formula & symmetry & method & remark & energy relative to the Pa-3 structure [meV/atom] \\
\hline
nickel ditelluride & P6$_3$/mmc & DFT (LDA) & doubtful: it includes the strain energy of another functional's geometry & 84.84 \\